| Crystal | Space group | System | Theory | Remark | ΔEf(q = +1) with the Fermi energy at the VBM [eV] | E_form (EF at midgap) [eV] |
|---|---|---|---|---|---|---|
| wurtzite CdSe | P63mc | Sc on Cd's site, in the growth that favours it most, with chemical potentials relative to the elements of -2.78 eV for Sc and 0 eV for Cd | r2SCAN+rVV10 with HSE06 band edges | not checked against measurements | -0.67 | 0.12 |